Calculated properties

compound, space group, functional, result
C18H48Ge4Si, R3, r2SCAN+rVV10 shifted to the HSE06 gap, refractive index in the long-wavelength limit 1.69; clamped-ion dielectric permittivity ε(∞) 2.87; refractive index at a wavelength of 589 nm 1.72; birefringence Δn at long wavelengths 0.003; refractive-index anisotropy at 589 nm 0.004; Abbe number V_d 35
Al2 Ga1 La1 Pt1, I4mm, r²SCAN, partial DOS of La 5d states at E_F per eV and La atom 0.84; partial DOS of La 4f states at E_F per eV and La atom 0.096; partial DOS of Pt 5d states at E_F per eV and Pt atom 0.21; partial DOS of Ga 4s states at E_F per eV and Ga atom 0.025; partial DOS of Ga 4p states at E_F per eV and Ga atom 0.25; partial DOS of Al 3p states at E_F per eV and Al atom 0.38